Simulation summary

orthorhombic PtCuPTe2 [Cmc21, orthorhombic], -2% equibiaxial strain in (100); PET-OMat-S (machine-learned potential); volume 22 Å³ per atom
orthorhombic divanadium phosphide [Pnma, orthorhombic]; PBEsol+DMFT; largest lasting moment of a d shell in the paramagnet 0.191 μB; largest instantaneous moment of a d shell 1.865 μB; mass enhancement of the quasiparticles 1.265
triclinic C20H20S2 [P-1, triclinic], at p = 2 GPa; HSE06+D3(BJ) (remark: doubtful); mean electron effective mass 2.17 electron masses
triclinic C4N5S3 [P-1, triclinic], at p = 1 GPa; HSE06+D3(BJ); density of states within about 0.4 eV of the Fermi level 0.139 states/eV per atom
tetragonal Fe3CoPd2Ni6 [P4mm, tetragonal]; r2SCAN meta-GGA; volume 12 Å³ per atom
hexagonal Mn4AgC2As [P-6m2, hexagonal]; r2SCAN meta-GGA; elastic constant C33 154.6 GPa; elastic constant C44 57.68 GPa; largest spin moment on one atom 2.692 μB; Poisson's ratio (Hill average) 0.278; longitudinal speed of sound in a polycrystal 5.287 km/s; transverse speed of sound in a polycrystal 2.933 km/s
Mn4Be3S6Se [R3m]; DFT (PBEsol); density of states within about 0.4 eV of the Fermi level 0.432 states/eV per atom; spin polarisation near the Fermi level -27.38 %; largest spin moment on one atom 4.197 μB
monoclinic Zr2FeSi2 [C2/m, monoclinic]; PET-OMat-S (machine-learned potential); lowest optical phonon at the zone centre (negative if imaginary) 127.2 cm⁻¹